Simulation summary

When an NbOI2-type monolayer of NbOBr2 (at -2% strain along the halogen-bridged axis with the other axis held, relaxed from a polar start) is calculated with r²SCAN (remark: not checked against measurements), the 2D stress along the metal-oxygen chain axis (positive if tensile) is -0.09 N/m and the 2D stress along the halogen-bridged axis (positive if tensile) is -1.52 N/m.